DFT results

Within the Boltzmann equation for a metal (on r2SCAN's electron-phonon coupling, with PBEsol's spin-orbit correction), cubic YHfPd6 in Fm-3m (spin-orbit: if heavy) is found to have a phonon-limited electrical resistivity at room temperature (r2SCAN, including any spin-orbit correction) of 5.36 uOhm cm, a r2SCAN electron-phonon resistivity at room temperature in the lowest-resistivity direction, including any SOC correction of 5.36 uOhm cm, a resistivity along the most resistive direction divided by that along the least resistive (r²SCAN, any spin-orbit correction included) of 1.00, an electron mean free path λ at room temperature (r2SCAN, with any SOC correction) of 50.0 nm, a Drude scattering time τ at room temperature of 56.5 fs and a 300 K resistivity of 8-nm-wide square nanowires from r2SCAN, corrected for spin-orbit interaction where applicable of 18.2 uOhm cm. HfBeSi in P63/mmc (spin-orbit: if heavy) was studied in the Boltzmann equation for a metal (on r2SCAN's electron-phonon coupling, with PBEsol's spin-orbit correction), where its phonon-limited electrical resistivity at room temperature (r2SCAN, including any spin-orbit correction) equals 20.41 uOhm cm, its electrical resistivity due to phonon scattering at room temperature along the least resistive direction equals 17.50 uOhm cm, its resistivity anisotropy ρ_max/ρ_min equals 1.27, its electron mean free path λ at room temperature (r2SCAN, with any SOC correction) equals 30.3 nm, its r2SCAN Drude scattering time τ of electrons at room temperature, including any SOC correction equals 58.9 fs and its 300 K resistivity of 8-nm-wide square nanowires from r2SCAN, corrected for spin-orbit interaction where applicable equals 65.2 uOhm cm.